DFT results

Calculations on cubic Ga4Si3P3N13(1 1 0) (P-43n) with r2SCAN yield an E_vac − E_F of 6.61 eV.

With r2SCAN+rVV10, we obtain for Zr3Al2SiC5 (P63mc) a shear modulus G of 136 GPa and an elastic modulus of 332 GPa.

Calculations on tetragonal Ag2HgSiS4 (I-4) (carriers: holes, per-atom: 0.05) with r2SCAN yield a superconducting T_c at 0.05 holes/atom (r2SCAN) of 1.1 K, a superconducting critical temperature T_c at a hole doping of 0.05 per atom (anisotropic theory, r2SCAN) of 1.2 K, a λ (r2SCAN, 0.05 holes/atom) of 0.53 and a r2SCAN ω_ln for hole doping of 0.05 per atom of 8.7 meV.

With r2SCAN, we obtain for trigonal Hf7C5Cl4 (P3m1) a D_calc of 9.32 g/cm3, an E_compound − E_competing phases of 39 meV per atom, a cohesive energy of 6.92 eV per atom and a D(E_F) of 0.20 per eV per atom.